compound & space group & system & method & remark & result \\
\hline
monoclinic CuMg$_2$V$_2$O$_8$ & P2$_1$/c & (101) surface, outermost layer O (out of CuO$_2$), subsurface MgO, half a layer of O, V, O, CuO (out of CuO$_2$), O, V, MgO and 2 O & DFT (r2SCAN) & - & height of occupied surface states above the valence-band maximum (VBM) 0.24 eV; mean tensile surface stress (τ$_{11}$ + τ$_{22}$)/2 0.2 N/m \\
monoclinic Cd$_3$Tl$_2$Sb$_3$ & C2/m & (010) surface, outermost layer Cd$_3$Tl$_2$Sb$_3$, subsurface Cd$_3$Tl$_2$Sb$_3$, from the bulk band edges & r2SCAN+rVV10 & - & VBM depth below vacuum 4.49 eV \\
tetragonal Hg$_2$CdZnS$_4$ & I$\bar{4}$2m & Zn vacancy & r2SCAN with HSE06 band edges & - & zero-phonon line energy E$_{ZPL}$ for capture of a hole by the defect with charge +1 0.78 eV; reorganisation energy λ for hole capture by a centre of charge +1 1.05 eV \\
orthorhombic zinc silicon nitride & - & N self-interstitial & hybrid DFT (HSE06) & further charges may be stable & (3+/2+) level relative to the valence band maximum 0.06 eV; (3+/2+) level's depth below the conduction band minimum 4.77 eV; (2+/+) level relative to the valence band maximum 0.73 eV; (2+/+) level's depth below the conduction band minimum 4.11 eV; (+/0) level relative to the valence band maximum 2.05 eV; (+/0) level's depth below the conduction band minimum 2.79 eV \\